First-principles data

At the rigid-ion Morse (force field) level, Sc2Sn2O7 (Fd-3m) shows a bulk elastic modulus of 157 GPa. According to rVV10, Mo$_{2}$Ta$_{2}$S$_{5}$Te$_{3}$ (#156) has a bulk elastic modulus of 50 GPa. According to PET-OMat-S (machine-learned potential), MgZnHg2SeTe3 (Aem2) has a bulk elastic modulus of 37 GPa. At the MACE-MPA-0 (machine-learned potential) level, Sc$_{4}$P$_{3}$Bi (#221) (in the Y$_{4}$P$_{3}$Bi lattice) shows a bulk elastic modulus of 32 GPa. According to r2SCAN, InAu3O6 (P-1) has a bulk elastic modulus of 117 GPa. At the PBEsol level, Pb$_{2}$MgSi$_{2}$O$_{7}$ (#113) (in the Ca$_{2}$MgSi$_{2}$O$_{7}$ lattice) shows a bulk elastic modulus of 107 GPa. According to SevenNet-l3i5 (machine-learned potential), BaFeCoP$_{2}$ (#22) has a bulk elastic modulus of 88 GPa. At the r2SCAN level, Sc$_{3}$SnO$_{2}$ (#194) shows a bulk elastic modulus of 129 GPa.